Simulation summary

crystal & space group & method & formation energy [eV per atom] \\
\hline
CaCo2Ge2 & I4/mmm, #139 & DFT-PBE & -0.5 \\